formula & system & method & remark & I$_{IR}$ per cell (E ⊥ surface) [km/mol] \\
\hline
2×1 Si(001) surface (clean except at the reaction site) & band of the Si-Si stretch of Si bonded to two Si (mixed with the motion of the slab's own bonds; one mode per cell) at the reacting site after the step SiH2* → Si* + H2(g) (bridging the two atoms of one dimer (Si and Si)), in-plane cell area of 2.4 nm² & PBEsol & not checked against measurements; the product may have lower forms & 0.1 \\